| formula | theory | remark | log10 k_des(200 °C) in s⁻¹ | log10 k_des(300 °C) in s⁻¹ | log10 k_des(400 °C) in s⁻¹ |
|---|---|---|---|---|---|
| adsorbed CH3I on θ-CuAl2(101) with mixed Al/Cu termination | detailed balance with unit sticking on r2SCAN+rVV10//rev-vdW-DF2 | the same calculation in rev-vdW-DF2 missed its lab check on binding energies | 10.7 | 11.3 | 11.7 |